Computed values

HSE06 run on interstitial O in non-crystalline In-Zn oxide of metal ratio In:Zn = 5:1, at a site where it rests at charge 0 as a peroxide ion, with O bonded to Zn at 1.98 Å, Zn at 2.05 Å, In at 2.22 Å, and O bonded to Zn at 2.01 Å, In at 2.42 Å, In at 2.44 Å (remark: a learned potential made the glass; not checked against measurements, and a related check on crystals missed; a single hole may be bound too weakly; one site in one model; includes a lasting rearrangement of the glass; a lower form of another sort isn't counted) finished: U_eff = -1.19 eV
TASK run on O vacancy near the nitrided SiO2/4H-SiC interface (polar faces), in a-SiO2 at a distance of 5.4 Å from interface 2, where the 4H-SiC (000-1) C face meets nitrided SiO2, at a position bonded to 2 Si (remark: one site in one model; the carrier is trapped on other atoms nearby; its rebonding leaves an atom further out short of a bond; not converged with the cell's size; the same calculation in HSE06 missed its lab check) finished: effective correlation energy U for defect charge q = +1 = 1.45 eV
r2SCAN run on Fe substituting for In near the a-HfO2/a-In3GaZn2O8 interface, a-In3GaZn2O8 side, 0.7 Å from interface 2, site with 6 O nearest neighbors (remark: one site in one model; includes a wider rearrangement of the stack; not converged with the cell's size) finished: effective correlation energy U for defect charge q = +1 = 0.97 eV
HISS run on O vacancy near the interface of a-SiO2 on ML MoS2, a-SiO2 side, 3.2 Å from interface 2, site with 2 Si nearest neighbors (remark: one site in one model; not converged with the cell's size; the same calculation in HSE06 missed its lab check) finished: effective correlation energy U for defect charge q = +1 = -0.90 eV
r2SCAN run on Ga on Si's site near the interface of Si3N4 on the polar faces of GaN, 1.7 Å into the amorphous Si3N4 from interface 1, the Ga face, (0001), of GaN against Si3N4, at a site bonded to 4 N (remark: one site in one model; involves a charge at which the stack's own anions bond to each other; the same calculation in HSE06 missed its lab check) finished: effective correlation energy U for defect charge q = 0 = 0.68 eV
r2SCAN run on interstitial O atom near the interface of Al2O3 with Al0.25Ga0.75N(0001), 4.8 Å into the Al0.25Ga0.75N from interface 1, the Ga face, (0001), of Al0.25Ga0.75N against Al2O3, bonded to 2 Al + 2 Ga at charge +2, bonded to 3 Al at charge -2 (remark: one site in one model; includes a wider rearrangement of the stack; the defect moves or rebonds away from this site; the same calculation in HSE06 missed its lab check) finished: effective correlation energy U for defect charge q = +1 = -0.46 eV, effective correlation energy U for defect charge q = 0 = 2.40 eV, effective correlation energy U for defect charge q = -1 = -0.75 eV
HSE06 run on V_As defect in the vicinity of the interface between HfO2 and the In-terminated (001) surface of InAs, d = 5.0 Å from interface 1 on the InAs side, upper InAs (001) face with cation termination contacting HfO2, 4×In coordination (remark: one site in one model; this method missed its lab check) finished: effective correlation energy U for defect charge q = +2 = -0.62 eV, effective correlation energy U for defect charge q = +1 = 1.09 eV, effective correlation energy U for defect charge q = 0 = -0.30 eV, effective correlation energy U for defect charge q = -1 = 0.59 eV
TASK run on Ga vacancy near the Al2SiO5/GaN(0001) interface, in GaN, 0.8 Å from interface 1 (GaN (0001), Ga face, against Al2SiO5), 3 N + 1 O neighbours (remark: one site in one model; the defect moves or rebonds away from this site; includes a wider rearrangement of the stack; not converged with the cell's size; the same calculation in HSE06 missed its lab check) finished: effective correlation energy U for defect charge q = +3 = 1.49 eV, effective correlation energy U for defect charge q = +2 = 0.17 eV